First-principles data

- Ni6PdFe5 in Cmmm: vdW-DF2 (remark: doubtful: it includes the strain energy of another functional's geometry) formation enthalpy 0.06 eV atom⁻¹
- SnCuPd2 in Pmmn: DFT-PBEsol formation enthalpy -0.43 eV atom⁻¹
- C6H6ClN in P2_1/m: DFT (LDA) (remark: doubtful: it includes the strain energy of another functional's geometry) formation enthalpy -0.11 eV atom⁻¹
- ZnMgGe in P6_3/mmc: DFT-PBEsol formation enthalpy -0.07 eV atom⁻¹
- ZnPb2SeTe2 in I4/mmm: DFT-HSE06 (remark: doubtful: it includes the strain energy of another functional's geometry) formation enthalpy -0.39 eV atom⁻¹
- CaSr2BN3 in P4/mmm: rSCAN (remark: doubtful: it includes the strain energy of another functional's geometry) formation enthalpy -1.18 eV atom⁻¹
- Ga6Pd in P4/mmm: LDA+SOC formation enthalpy -0.12 eV atom⁻¹
- ordered LaP0.8Sb0.2 in R-3m: SevenNet-l3i5 (machine-learned potential) formation enthalpy -1.54 eV atom⁻¹
- Zn5BeS4Te2 in R3: DFT-r2SCAN formation enthalpy -0.76 eV atom⁻¹
- NiPt2CoFe2 in P4mm: MACE-MPA-0 (machine-learned potential) formation enthalpy -0.10 eV atom⁻¹
- VTiO3 in Pm-3m: SCAN (remark: not the ground state; doubtful: it includes the strain energy of another functional's geometry) formation enthalpy -2.33 eV atom⁻¹
- C5H8NO3PSe in P21/c: MACE-MPA-0+D3(BJ) (machine-learned potential) formation enthalpy -0.62 eV atom⁻¹
- Zn4Pd3Mn in P4/mmm: DFT-PBEsol formation enthalpy -0.38 eV atom⁻¹
- ZnAsP in I2_12_12_1: DFT-HSE06 (remark: doubtful: it includes the strain energy of another functional's geometry) formation enthalpy -0.18 eV atom⁻¹
- InB3N2As2 in Pmm2: r2SCAN+rVV10 formation enthalpy 0.26 eV atom⁻¹
- Ga3PAs2 in C2/c: DFT-r2SCAN (remark: doubtful: it includes the strain energy of another functional's geometry) formation enthalpy -0.03 eV atom⁻¹
- CuCo3 in P6_3/mmc: DFT-PBEsol formation enthalpy 0.11 eV atom⁻¹
- Pd2P in Cmc21: DFT-PBEsol formation enthalpy -0.49 eV atom⁻¹
- Al2NiSr in Cmcm: DFT-PBEsol formation enthalpy -0.42 eV atom⁻¹
- Sn2Zn3Se2Te3 in C2/m: DFT (LDA) formation enthalpy -0.24 eV atom⁻¹
- Mn3ZnSeTe3 in P3m1: DFT-PBEsol formation enthalpy -0.07 eV atom⁻¹
- SeS2 in P-3m1: rev-vdW-DF2 formation enthalpy 0.13 eV atom⁻¹
- Al4AgNiCo2 in Pmm2: optB88-vdW (remark: doubtful: it includes the strain energy of another functional's geometry) formation enthalpy -0.41 eV atom⁻¹
- InKBr3 in R3: WC formation enthalpy -1.40 eV atom⁻¹